Computed values

* non-crystalline In-Zn oxide of metal composition In:Zn = 1:5, Zn atom (bonded to 4 O at 1.93 to 2.28 Å), pristine structure from quench run 4: r2SCAN with semicore states (remark: such values missed their lab check; a learned potential made the glass) quadrupole coupling C_Q of ⁶⁷Zn 25.5 MHz
* non-crystalline In-Zn oxide of metal composition In:Zn = 1:2, Zn atom (bonded to 5 O at 1.93 to 2.24 Å), pristine structure from quench run 7: LAK on r2SCAN geometries (remark: such values missed their lab check; a learned potential made the glass) quadrupole coupling C_Q of ⁶⁷Zn -29.1 MHz
* amorphous Ga-Zn oxide (Ga:Zn = 1:2), Zn atom (bonded to 4 O at 1.86 to 2.11 Å), defect-free, quenched sample 5: LAK on r2SCAN geometries (remark: such values missed their lab check; a learned potential made the glass) quadrupole coupling C_Q of ⁶⁷Zn 34.3 MHz
* amorphous In-Zn oxide (In:Zn = 1:3), Zn atom (bonded to 4 O; 3.85 Å from the defect) at an O vacancy (charge +2; the missing O was bonded to 3 In and 1 Zn; nearest metals In at 2.0 Å, Zn at 2.3 Å, In at 2.4 Å, In at 2.7 Å and In at 3.5 Å): r²SCAN (remark: such values missed their lab check; a learned potential made the glass; includes a lasting rearrangement of the glass) quadrupole coupling C_Q of ⁶⁷Zn 25.6 MHz, field-gradient asymmetry η 0.21
* non-crystalline Ga-Zn oxide of metal composition Ga:Zn = 1:5, Zn atom (bonded to 4 O at 1.94 to 2.05 Å) (the higher in coupling of 2 such), pristine structure from quench run 6: LAK on r2SCAN geometries (remark: such values missed their lab check; a learned potential made the glass; the sign means little, as η is near 1) quadrupole coupling C_Q of ⁶⁷Zn 21.9 MHz